awaruite (Ni3Fe) by PBEsol+DMFT → largest long-lived d-shell local moment in the paramagnetic state 2.527 μ_B, largest instantaneous d-shell magnetic moment 2.749 μ_B
SrMg2Rh2 (space group P4/mbm), (100) surface, 3.9 Å film by HISS (remark: doubtful) → work function φ 3.1 eV
Ba2Bi2LiAgS2Se4 (space group Amm2) by DFT-PBEsol → ΔEf -1.1 eV atom⁻¹
YPt2Pd3 (space group C2/m), Ir substituting for Pt (next to 6 Pd and 6 Pt), 1 in 12 by DFT (r2SCAN) → substitutional energy 0.5 eV
RuPdGaAl (space group Pmmm), Cd substituting for Ga, 1 in 8 by DFT-PBEsol → density of states within about 0.4 eV of the Fermi energy 0.282 states/eV per atom
ScSbSe2Te, neutral Te antisite on the Sb site (Te_Sb) (site 3 of 3) in a sheet, supercell size: 30 atoms by r2SCAN+rVV10 (remark: doubtful) → work function φ 4.4 eV
monoclinic LiVF6 (space group C2/m, monoclinic), (010) face, 10.8 Å slab by DFT (r2SCAN) → calculated lowest direct band-gap energy E_dir 2.970 eV
hexagonal HfOsAs (space group P-62m, hexagonal), (10-10) face, 11.3 Å slab by DFT-PBEsol (remark: doubtful: the cells may differ in a second way, such as a distortion that only some of them made, so their differences needn't come from the stated change) → density of states within about 0.2 eV of the Fermi energy 0.505 states/eV per atom
orthorhombic Co4Ni (space group Immm, orthorhombic), (001) face, 6.1 Å slab by PBEsol+SOC → surface energy σ 2.9 J/m^2
trigonal ordered Sc0.5In0.125Ga0.375N (space group P3m1, trigonal), neutral Sc vacancy (V_Sc) (site 4 of 4), supercell size: 48 atoms by BEEF-vdW → net magnetic moment of the simulation cell (spin only) 3 μ_B, maximum local spin moment 0.531 μ_B
trigonal Hf2NiCu3Ga2 (space group P3m1, trigonal) by DFT-PBEsol → frequency of the lowest Γ-point optical mode (negative values denote imaginary frequencies) 92.49 cm⁻¹
tetragonal Ta6Mo (space group I4/mmm, tetragonal) by PBEsol+DMFT → largest long-lived d-shell local moment in the paramagnetic state 0.098 μ_B, largest instantaneous d-shell magnetic moment 1.725 μ_B, quasi-particle mass in units of the bare band mass 1.015
tetragonal ordered PdIn0.5Al0.5 (space group P4/mmm, tetragonal), (110) face, 13.0 Å slab by HISS (remark: doubtful) → density of states within about 0.2 eV of the Fermi energy 0.272 states/eV per atom
InGa6P7 (space group R3), neutral Ga vacancy (site 2 of 2), 28-atom cell by TPSSh (remark: doubtful: the moment doesn't fit the electron count, so bands are partly filled on this k-mesh) → calculated largest energy gap near the Fermi level 1.384 eV, calculated E_LUMO − E_HOMO 0.000 eV, net magnetic moment of the simulation cell (spin only) 1.75 μ_B, maximum local spin moment 0.271 μ_B
tetragonal Sc2AuAg3 (space group P4mm, tetragonal), Pb at the Ag position (Pb_Ag) (next to 5 Ag and 5 Sc), 1 out of 12 by DFT (r2SCAN) → substitutional energy 0.2 eV
tetragonal CaLa2Pt2 (space group P4/mbm, tetragonal), (101) face, 14.4 Å slab by DFT-PBEsol → surface energy σ 1.1 J/m^2